First-principles data

lithium aluminum iodide in No. 50 | PBE+D3(BJ) | energy relative to the P-4m2 order -254.0 meV/atom
Hf3ZrO8 in I-42m | HSE03 (remark: doubtful: it includes the strain energy of another functional's geometry) | energy relative to the P-4m2 order 0.614 meV/atom
CuPt-ordered Ga2PAs in R3m | MACE-MPA-0 (machine-learned potential) | energy relative to the P-4m2 order 1.220 meV/atom
ordered ZnS0.5Se0.5 in No. 216 | AM05 | energy relative to the P-4m2 order 2.791 meV/atom
ordered Cd0.5Zn0.5S in No. 115, ordered variant in P222 | MACE-MPA-0 (machine-learned potential) | energy relative to the P-4m2 order 0.000 meV/atom
CuPt-ordered InSb0.5As0.5 | DFT (PBEsol) | energy relative to the P-4m2 order 3.302 meV/atom
ordered Al0.5Ga0.5P0.5As0.5 in No. 5 | DFT (PBEsol) | energy relative to the P-4m2 order 1.017 meV/atom
HfZr3O8 in C2/c | revPBE (remark: doubtful: it includes the strain energy of another functional's geometry) | energy relative to the P-4m2 order 0.009 meV/atom
ordered MgS0.5Se0.5 in No. 216 | PET-OMat-S (machine-learned potential) | energy relative to the P-4m2 order 2.487 meV/atom
ordered AlAs0.5Sb0.5 in No. 216 | DFT (LDA) (remark: doubtful: it includes the strain energy of another functional's geometry) | energy relative to the P-4m2 order 6.780 meV/atom
GaBP2 in No. 24 | DFT (r2SCAN) (remark: doubtful: it includes the strain energy of another functional's geometry) | energy relative to the P-4m2 order -47.03 meV/atom
ordered Al0.5Ga0.5As in No. 46 | MACE-MPA-0 (machine-learned potential) | energy relative to the P-4m2 order 0.383 meV/atom